DFT results

monoclinic intermetallic PdAu2Cu3Sn2 in Pm, No. 6 by GGA-PBE => energy of formation -0.11 eV per atom
cubic rubidium molybdenum oxide Rb2MoO4 in Fd-3m, No. 227 by GGA-PBE => energy of formation -2.15 eV per atom [expt.: Rb2MoO4 (C2/m): formation enthalpy -1493.7 kJ/mol]